| formula | symmetry | case | functional | electron affinity [eV] |
|---|---|---|---|---|
| (110) BeTlCl3 surface | C2/m | 13.5 Å slab | HSEsol | 2.3 |